DFT results

We ran r²SCAN+U on MnO2 in I4/m and found that its vibrational free energy (50 K) is 83 meV/atom, its vibrational free energy (100 K) is 83 meV/atom, its vibrational free energy (200 K) is 78 meV/atom, its vibrational free energy (298 K) is 68 meV/atom, its vibrational free energy (600 K) is 4 meV/atom and its vibrational free energy (1000 K) is -134 meV/atom.

We ran r²SCAN+rVV10 on GeSiSe3 in P-31m, no. 162 and found that its vibrational free energy (50 K) is 32 meV/atom, its vibrational free energy (100 K) is 27 meV/atom, its vibrational free energy (200 K) is 5 meV/atom, its vibrational free energy (298 K) is -27 meV/atom, its vibrational free energy (600 K) is -168 meV/atom and its vibrational free energy (1000 K) is -413 meV/atom.

We ran r²SCAN+rVV10 on tetragonal TmAgTe2 and found that its vibrational free energy (50 K) is 16 meV/atom, its vibrational free energy (100 K) is 7 meV/atom, its vibrational free energy (200 K) is -25 meV/atom, its vibrational free energy (298 K) is -69 meV/atom, its vibrational free energy (600 K) is -248 meV/atom and its vibrational free energy (1000 K) is -546 meV/atom.

When Mg5Ni3O8 in R-3m is calculated with r²SCAN+U, the vibrational free energy (50 K) is 69 meV/atom, the vibrational free energy (100 K) is 69 meV/atom, the vibrational free energy (200 K) is 64 meV/atom, the vibrational free energy (298 K) is 51 meV/atom, the vibrational free energy (600 K) is -22 meV/atom and the vibrational free energy (1000 K) is -174 meV/atom.